First-principles data

Crystal	System	Functional	Remark	Result
reaction Mo(N(CH3)2)4* → Mo(CH3NCH2)(N(CH3)2)3* + H* on Mo(110) precovered with 9.1 NH per nm²	periodic surface cell of 1.75 square nanometres	harmonic transition-state theory on optB88-vdW//rev-vdW-DF2	the same calculation in rev-vdW-DF2 missed its lab check on clean surfaces' barriers; the layer rearranges into a higher form than its reference, and a lower one may exist; may be too fast, as any rise to the separated fragments isn't counted	log10 of the forward rate constant in s⁻¹ at 200 °C 7.9; log10 of the forward rate constant in s⁻¹ at 300 °C 8.7; log10 of the forward rate constant in s⁻¹ at 400 °C 9.3; log10 of the reactive sticking probability at 300 °C, assuming no blocking by the layer -4.0
the reaction CH2C* + O* → CHC* + OH* on Ru(0001)	-	harmonic transition-state theory on RPBE//rev-vdW-DF2	-	log10 of the forward rate coefficient in s⁻¹ per surface site at 200 °C, for unit coverages of the reactants -5.4; log10 of the forward rate coefficient in s⁻¹ per surface site at 300 °C, for unit coverages of the reactants -2.2; log10 of the forward rate coefficient in s⁻¹ per surface site at 400 °C, for unit coverages of the reactants 0.1; log10 of the reverse reaction rate per site in s⁻¹ at unit coverages and 300 °C 3.2